Compound	Symmetry	Theory	ΔHf [eV atom⁻¹]
Cd3PCl3	Pm	GGA-PBEsol	-0.72